Computed values

- trigonal Mg1 S5 Se3 Zn7 (P3m1): DFT-HSE06 (remark: doubtful: it includes the strain energy of another functional's geometry) enthalpy of formation -1.0 eV/atom
- tetragonal Bi2 Ni1 O6 Ru1 (P4/mmm): DFT (LDA) (remark: doubtful: it includes the strain energy of another functional's geometry) enthalpy of formation -1.2 eV/atom
- tetragonal Co4 Rh1 (I4/m): DFT-PBEsol enthalpy of formation 0.1 eV/atom
- In2Ga2NSb3 (R-3m): optPBE-vdW enthalpy of formation 0.2 eV/atom
- Fe4Ti3Si (Im-3m): MS2 (remark: doubtful: it includes the strain energy of another functional's geometry) enthalpy of formation -0.6 eV/atom
- rhombohedral Ir1 Ti1 V3 Zr1 (R3m): RPA@r²SCAN enthalpy of formation -0.4 eV/atom
- orthorhombic As1 B4 N3 (Amm2): SCAN (remark: doubtful: it includes the strain energy of another functional's geometry) enthalpy of formation -0.3 eV/atom
- SrSn2NiF8 (P2/m): DFT-HSE06 (remark: doubtful: it includes the strain energy of another functional's geometry) enthalpy of formation -2.7 eV/atom
- wurtzite indium(III) arsenide (P6$_3$mc): TPSS (remark: doubtful: it includes the strain energy of another functional's geometry) enthalpy of formation -0.2 eV/atom; vs experiment: InAs (F-43m): formation enthalpy = -0.304 eV/atom (298 K)
- hexagonal As2 Ba2 Cu1 Ni1 (P-6m2): MACE-MPA-0 (machine-learned potential) enthalpy of formation -0.7 eV/atom
- monoclinic Hf1 Mo2 S8 (C2/m): r²SCAN-L (remark: doubtful: it includes the strain energy of another functional's geometry) enthalpy of formation -0.7 eV/atom
- rhombohedral In1 Rh4 Sc2 Zn1 (R-3m): DFT-HSE06 enthalpy of formation -1.0 eV/atom
- trigonal Ca1 Mg1 Pd2 Si2 (P-3m1): DFT-PBEsol enthalpy of formation -0.7 eV/atom
- tetragonal Al2 Co1 Fe1 Ir2 Nb2 (P-4m2): DFT-r2SCAN (remark: doubtful: it includes the strain energy of another functional's geometry) enthalpy of formation -0.6 eV/atom
- Pt3Rh2Al (Cmmm): DFT-r2SCAN enthalpy of formation -0.4 eV/atom
- tetragonal Ca2 In1 (I4/mmm): DFT-r2SCAN enthalpy of formation -0.4 eV/atom
- tetragonal Ag4 Ba2 In1 Sn3 (P-4m2): DFT-HSE06 enthalpy of formation -0.4 eV/atom
- tetragonal Ir1 Sc2 (I4/mcm): r²SCAN+rVV10 (remark: doubtful: it includes the strain energy of another functional's geometry) enthalpy of formation -0.8 eV/atom
- Ga7P2As3Sb2 (Cm): r²SCAN-L enthalpy of formation -0.3 eV/atom
- HfSiC2 (Pmc21): DFT-PBEsol enthalpy of formation -0.2 eV/atom
- tetragonal Bi5 Ir5 Ta4 (I-4): MACE-MPA-0+D3(BJ) (machine-learned potential) enthalpy of formation 0.1 eV/atom
- orthorhombic B2 Ir2 Sr1 (Fddd): SCAN (remark: doubtful: it includes the strain energy of another functional's geometry) enthalpy of formation -0.7 eV/atom
- rhombohedral O8 Pb1 Rb2 Se2 (R-3m): SevenNet-l3i5 (machine-learned potential) enthalpy of formation -1.2 eV/atom
- Mg6Zr3Sc5 (Amm2), Amm2 order with 50% unlike pairs: DFT-PBEsol enthalpy of formation 0.0 eV/atom
- orthorhombic Ge3 Pt1 S4 (Pmmm): DFT-PBEsol enthalpy of formation -0.2 eV/atom
- monoclinic As2 In3 P1 (Pm), Pm order with 44% unlike pairs: DFT-PBEsol enthalpy of formation -0.2 eV/atom
- tetragonal Mn1 Nd2 Re1 Sn2 (P-4m2): DFT-PBEsol enthalpy of formation -0.2 eV/atom
- RbCuF6 (R-3): r²SCAN+D3(BJ) (remark: doubtful: it includes the strain energy of another functional's geometry) enthalpy of formation -1.6 eV/atom
- monoclinic Bi1 Sb1 Te3 (C2/m): rSCAN (remark: doubtful: it includes the strain energy of another functional's geometry) enthalpy of formation 0.0 eV/atom
- hexagonal C2 Se1 Sn1 Ta4 (P-6m2): LAK (remark: doubtful: it includes the strain energy of another functional's geometry) enthalpy of formation -0.4 eV/atom
- orthorhombic Al1 Mg2 (Cmcm): DFT (LDA) (remark: doubtful: it includes the strain energy of another functional's geometry) enthalpy of formation 0.0 eV/atom
- orthorhombic Co1 Cu1 F4 (Immm): DFT (LDA) (remark: doubtful: it includes the strain energy of another functional's geometry) enthalpy of formation -1.8 eV/atom